DFT results

HSE06+D3(BJ) predicts that Br at the Te position in ordered PtSe1.5Te0.5 (Pm) (on 1 of 4 sublattice sites) has a N(E) within ~0.4 eV of E_F of 0.261 states/eV per atom.
DFT (r2SCAN) gives Ti substituting for Sc (site 3 of 4) in YSc7N8 (Pmmm) (1 in 14) a cell length a of 3.199 Å, a b-axis lattice constant of 4.541 Å, a lattice constant c of 12.83 Å, an average nearest-neighbor distance at the 6-coordinate dopant site of 2.187 Å and a relative variation of the volume per atom of -1.347 %.
DFT (r2SCAN) gives RuMgSi4 (Fmmm) a N(E) within ~0.4 eV of E_F of 0.143 states/eV per atom.
hybrid DFT (HSE06) predicts that Zn substituting for In (site 1 of 5) in Ba2AgIn7 (C222) (1 in 21) has a N(E) within ~0.4 eV of E_F of 0.339 states/eV per atom.